Simulation summary

At the HSE06+D3 level, C$_6$H$_{10}$F$_6$N$_2$Si (space group P2/c) (P = 4 GPa) shows a computed minimum direct energy gap of 5.232 eV and a hole eff. mass (directional harmonic avg.) of 3.732 m0.
At the DFT-LDA level, Cr$_2$CuSe$_4$ (space group Fd$\bar{3}$m) shows a magnetization M of 0.74 μB/atom. Experiment gives it a saturation moment per atom of 0.706 μB (normal spinel).
According to PET-OMAD-S (machine-learned potential), Ag3In4 (space group R-3m) has a C44 of 9.53 GPa, a polycrystalline Poisson's ratio ν (Hill average) of 0.429, a polycrystalline longitudinal sound velocity of 2.879 km/s, a speed of sound (shear waves, polycrystal) of 1.014 km/s and a Θ$_D$ (elastic) of 124.4 K.
At the MACE-MPA-0 (machine-learned potential) level, CoFeGaRu (space group P$\bar{4}$2m) shows an isotropic shear modulus μ (Hill approximation) of 88.18 GPa, a modulus of elasticity (Hill average) of 231.3 GPa, a maximum zone-centre vibrational frequency of the computational cell of 270.1 cm⁻¹, a total-energy difference E − E(ordered F$\bar{4}$3m) of 8.896 meV/atom, a polycrystalline Poisson's ratio ν (Hill average) of 0.311 and a polycrystalline longitudinal sound velocity of 5.902 km/s.
According to HSE, Be$_2$MgS$_5$Zn$_2$ (space group R3m) ((10$\bar{1}$0)-plane biaxial strain: -1%) has a lattice constant c of 45.49 Å, a D$_{calc}$ of 3.092 g cm⁻³, a nearest-neighbor distance averaged over all atoms of 2.207 Å, a minimum first-shell distance around Be of 2.071 Å, a maximum first-shell bond length around beryllium of 2.240 Å and a relative change in the (10$\bar{1}$0) interplanar spacing of 0.913 %.
At the HSE06+D3(BJ) level, S$_8$Ti$_3$Zr (space group R$\bar{3}$m) shows a computed minimum direct energy gap of 0.784 eV.
According to DFT-LDA, InNb$_3$Ru$_4$ (space group R$\bar{3}$m) (remark: doubtful: it includes the strain energy of another functional's geometry) has an E$_f$ of -0.18 eV/atom.
At the GGA-PBEsol level, Ir$_7$Pd$_2$ (space group P$\bar{3}$1m) (remark: without LO-TO splitting) shows an ω$_{max}$(Γ) of 217 cm⁻¹.
At the HSE06+D3 level, Xe (space group Im$\bar{3}$m) shows a D$_{calc}$ of 2.983 g cm⁻³, a nearest-neighbor distance averaged over all atoms of 4.562 Å, an a-axis lattice constant of 5.268 Å and a shortest Xe–X distance (X any atom) of 4.562 Å. Experimentally, Xe (fcc, Fm-3m) has a density of 3.78 g/cm³ (4 K).
According to HSE, NbZrTi2O8 (space group P422) (remark: doubtful: it includes the strain energy of another functional's geometry) has an E$_f$ of -3.15 eV/atom.
According to r²SCAN, As$_2$BaHfO$_8$ (space group P$\bar{3}$m1) (lattice fixed to that of BaHfP$_2$O$_8$) (remark: doubtful: two programs disagree under PBEsol) has a hole eff. mass (directional harmonic avg.) of 8.374 m0.
At the SCAN+rVV10 level, TaPd2Au (space group I4/mmm) shows a computed energy gap of 0.00 eV.
According to GGA-PBEsol, MgHg2Be2Te5 (space group R3m) (at 2 GPa) has a hole eff. mass (directional harmonic avg.) of 0.244 m0.
According to GGA-PBEsol, Ga$_3$MgRh$_4$ (space group R$\bar{3}$m) (P = 8 GPa) has a mean atomic volume of 13.1 Å^3/atom.
According to GGA-PBEsol, AgSe$_8$W$_6$ (space group R$\bar{3}$) has a C33 of 201.8 GPa, a C44 of 33.55 GPa, a polycrystalline Poisson's ratio ν (Hill average) of 0.332, a polycrystalline longitudinal sound velocity of 3.302 km/s, a speed of sound (shear waves, polycrystal) of 1.658 km/s and a Θ$_D$ (elastic) of 204.5 K.
According to MACE-MPA-0 (machine-learned potential), MoWRh2Co4 (space group Amm2) has a mean atomic volume of 12.7 Å^3/atom.
According to PET-OMat-S (machine-learned potential), B20 CrGe (P = 6 GPa) has a mean atomic volume of 13.1 Å^3/atom.
According to r²SCAN, Bi$_2$Hf$_6$Sn (space group P$\bar{6}$2m) (ε = +3% along [0001], all other strain components zero) has a D(E) averaged from about 0.2 eV below to about 0.2 eV above E$_F$ of 0.358 states/eV per atom, a strain-induced change in total energy of 9.576 meV/atom and a uniaxial normal stress (compression negative) of 4.429 GPa.
At the HSE level, RbCaSbCl6 (space group P312) shows a computed energy gap of 4.47 eV.
According to AM05, Cu$_2$Se$_3$Si (space group Cc) (remark: doubtful: it includes the strain energy of another functional's geometry) has an E$_f$ of -0.18 eV/atom.
According to GGA-PBEsol, Mo$_2$NO$_5$Pb$_2$ (space group P4/mmm) (remark: without LO-TO splitting) has an ω$_{max}$(Γ) of 680 cm⁻¹.
According to r²SCAN, TiMn2Fe5 (space group I4/mmm) (-1.5% biaxial strain in the (001) plane) (remark: doubtful) has an a-axis lattice constant of 3.525 Å, a lattice constant c of 16.54 Å, a D$_{calc}$ of 7.062 g cm⁻³, a nearest-neighbor distance averaged over all atoms of 2.493 Å, a minimum first-shell distance around Mn of 2.493 Å and a maximum first-shell bond length around manganese of 2.733 Å.
At the N12 level, AlIrSrTi (space group F$\bar{4}$3m) shows an E$_f$ of -0.07 eV/atom.
According to HSE06+D3(BJ), C$_4$H$_{11}$NO$_2$ (space group P2$_1$/c) (P = 4.5 GPa) has a computed energy gap of 7.13 eV.
According to GGA-PBEsol, FeMnPdRh (space group I$\bar{4}$m2) (P = 9 GPa) has a mean atomic volume of 12.6 Å^3/atom.
According to DFT-LDA, AuNi$_3$Zn (space group C2/c) has a computed energy gap of 0.00 eV.
At the optB88-vdW level, Sn3CdS4 (space group Pm-3m) shows a D(E) averaged from about 0.2 eV below to about 0.2 eV above E$_F$ of 0.148 states/eV per atom.
At the r2SCAN+D4 level, C$_6$H$_8$I$_4$Hg$_2$N$_2$ (space group P$\bar{1}$) shows an E$_f$ of -0.23 eV/atom.
According to HSE, MAX-phase InNZr$_2$ (+6.75% shear deformation between [0001] and [1$\bar{1}$00]) has a D(E) averaged from about 0.2 eV below to about 0.2 eV above E$_F$ of 0.337 states/eV per atom, a strain-induced change in total energy of 23.19 meV/atom and a shear stress of 6.149 GPa.
According to r²SCAN, Y3Sc2SiTe5 (space group C2/m) (+1.6% biaxial strain in the (010) plane, other dimensions held) has a nearest-neighbor distance averaged over all atoms of 2.923 Å, a minimum first-shell distance around Si of 2.775 Å and a maximum first-shell bond length around silicon of 2.999 Å.
According to PBE0+SOC, BaCaTi2O6 (space group Pmm2) has a computed minimum direct energy gap of 4.734 eV.
At the mBEEF level, Cu$_3$MnTe$_4$ (space group P$\bar{4}$3m) shows a magnetization M of 0.33 μB/atom.